When (cyclopentadienyl)trimethoxohafnium adsorbed on a full inhibitor layer of (dimethylamino)trimethylsilane (bound by SiMe3(NMe2) + H* → SiC3H9* + C2H7N; 2.8 per nm²), less one molecule per cell, on amorphous SiO$_{2}$ surface with an OH density of 4.1 nm⁻² (1.45 nm² supercell, gas pressure 10 Pa) is calculated with transition-state theory on rev-vdW-DF2//r2SCAN+rVV10 (remark: not checked against measurements; one patch of a glass that a learned potential made; the slab has a lower form; with estimated vibrations), the log10 of the equilibrium fractional coverage by the intact molecule, ignoring reactions (250 °C) is -9.6. We ran transition-state theory on r2SCAN+rVV10 on RuO4 adsorbed on a full inhibitor layer of thiophene (bound by thiophene → C4H3S* + ½ H2; 3.9 per nm²), less one molecule per cell, on clean TiN (100) facet (1.78 nm² supercell, gas pressure 10 Pa) (remark: not checked against measurements; its electronic state is in doubt; with estimated vibrations) and found that its log10 of the equilibrium fractional coverage by the intact molecule, ignoring reactions (250 °C) is 0.0. When tricarbonyl(trimethylenemethane)ruthenium adsorbed on a full inhibitor layer of benzoic acid (bound by PhCOOH + NH2* → C7H5O2* + NH3; 4.3 per nm²), less one molecule per cell, on amorphous Si3N4 with 4.3 NH2 and 4.3 NH per nm² (1.16 nm² cell, gas at 10 Pa) is calculated with transition-state theory on HSE06-D3(BJ)//r2SCAN+rVV10 (remark: not checked against measurements; one patch of a glass that a learned potential made; the slab has a lower form; with estimated vibrations), the log10 of the equilibrium fractional coverage by the intact molecule, ignoring reactions (250 °C) is -8.6. When MoO2Cl2 adsorbed on a full inhibitor layer of (dimethylamino)trimethylsilane (bound by SiMe3(NMe2) → SiC4H12N* + CH3*; 0.9 per nm²) on bare amorphous Al2O3 (1.11 nm² cell, gas at 10 Pa) is calculated with transition-state theory on r2SCAN+rVV10 (remark: not checked against measurements; one patch of a glass that a learned potential made; with estimated vibrations), the log10 of the equilibrium fractional coverage by the intact molecule, ignoring reactions (400 °C) is -2.0.